[GGA-PBEsol] WSi2 (C11b), (114)[1-10] symmetric tilt GB, Al on W site, areal solute density 1/0.82 nm⁻² (remark: not checked against measurements): min E_seg vs. substitutional solute in bulk WSi2 (E_seg < 0: segregation favored) = -1.87 eV